Calculated properties

We ran HSE06 ΔSCF on r²SCAN+rVV10 geometries on a surface N atom (bonded to H and 2 Si; 0.3 Å below the adsorbate-free surface's top heavy atom) beside reacted H2S (split into SH (on Si) and H (on N)) on bare (0001)-oriented β-Si₃N₄ surface (coverage 0.67 per nm²) (remark: its lab check passed, but had no case like this; the surface is metastable, as it has a lower form; other products may be lower) and found that its N 1s core-electron binding energy (CEBE) from the adsorbate-free substrate's vacuum level on a scale anchored to one measured line is 403.32 eV and its N 1s core-level shift with respect to the substrate line is 0.66 eV.
We ran HSE06 ΔSCF on r²SCAN+rVV10 geometries on an N atom (in C8H12HfNO2; bonded to 2 C and Hf) of the adsorbed product of the step O-Hf(C5H5)(NMe2)2* + HCOOH → O-Hf(C5H5)(NMe2)(O2CH)* + HNMe2 (earlier: HfCp(NMe2)3 binds at O-H and loses NMe2 as HNMe2) on α-cristobalite SiO2(101) with 4.9 single silanols per nm² (coverage 0.61 per nm²) (remark: its lab check passed, but had no case like this; the product may have lower forms) and found that its N 1s core-electron binding energy (CEBE) from the adsorbate-free substrate's vacuum level on a scale anchored to one measured line is 403.19 eV.